Within DFT-r2SCAN, the Ti2Ge(101) surface [I4/mcm, no. 140] (3.9 Å thick film) is found to have an average nearest-neighbor distance ⟨dNN⟩ of 2.622 Å, a vertical distance between the film's topmost and bottommost nuclei of 2.442 Å and a shortest nearest-neighbor distance of 2.608 Å.
the VSn(001) surface [I4/mmm, no. 139] (7.4 Å thick film) was studied in DFT-r2SCAN, where its average nearest-neighbor distance ⟨dNN⟩ equals 2.696 Å, its vertical distance between the film's topmost and bottommost nuclei equals 4.637 Å and its shortest nearest-neighbor distance equals 2.541 Å.
A (100)-oriented film of Fe2Co3Ni2 (around 8 Å in thickness, indices relative to the ordered structure's axes, outermost Fe exchanged for Ru) was studied in DFT-PBEsol, where its average nearest-neighbor distance ⟨dNN⟩ equals 2.415 Å, its thickness between the outermost atoms equals 7.069 Å and its dNN between a substituted site and the rest of the film equals 2.441 Å.
the Nb2Al3(100) surface [C2/m, no. 12] (3.5 Å thick film) was studied in DFT-r2SCAN, where its average nearest-neighbor distance ⟨dNN⟩ equals 2.718 Å, its vertical distance between the film's topmost and bottommost nuclei equals 2.584 Å and its shortest nearest-neighbor distance equals 2.696 Å.